* CaPtAs (P-6m2), (11-20) surface, 8.4 Å film: LDA work function 4.14 eV
* HfRhCuZn (F-43m), (110) surface, 10.9 Å film: r²SCAN+SOC work function 4.26 eV
* V2MoCr (Fm-3m), (110) surface, 10.5 Å film: r²SCAN+rVV10 work function 4.82 eV
* tetragonal C1 In2 Ti4 (No. 141), (001) facet, 12.7 Å slab: BLYP work function 3.67 eV
* tetragonal Nb2 O6 Ta1 (No. 136), (001) facet, 13.1 Å slab: PBEsol work function 3.25 eV
* cubic Al2 O1 Zr3 (No. 213), (001) facet, 3.7 Å slab: optPBE-vdW work function 3.60 eV
* Au2SnBi (P-6m2), (11-20) surface, 4.5 Å film: r2SCAN work function 4.12 eV
* Al5 Cu2 Ni2 Ru1, (110)-oriented film, thickness ≈ 8 Å, indices referred to the ordered cell: HSE12s work function 4.78 eV
* orthorhombic Mg1 N5 Ti4 (No. 71), (001) facet, 14.9 Å slab: BEEF-vdW work function 3.56 eV
* orthorhombic C2 U1 W1 (No. 62), (001) facet, 16.5 Å slab: SG4 work function 4.70 eV
* Al3 Zr2, (110)-oriented film, ~9 Å slab cut parallel to the {210} planes of the cubic parent structure: LDA work function 3.87 eV
* Pd8AgZn2, (010) film, about 10 Å thick (on the ordered crystal's own axes), with Ni for the outermost Pd: PBEsol (remark: doubtful: the cells may differ in a second way, such as a distortion that only some of them made, so their differences needn't come from the stated change) work function 4.92 eV
* tetragonal Fe1 Ga1 V1 (No. 107), (110) facet, 6.0 Å slab: PBEsol work function 4.75 eV
* Nb4AgSnC2 (P-6m2), (11-20) surface, 4.8 Å film: r2SCAN work function 3.96 eV
* monoclinic Hf2 Te6 Ti1 (No. 12), two-dimensional (2D) nanosheet, 2-layer-thick film: rVV10 work function 4.96 eV
* hexagonal Ga1 Ni1 Pt1 Sc1 (No. 186), (10-10) facet, 7.2 Å slab: HSE06 work function 3.96 eV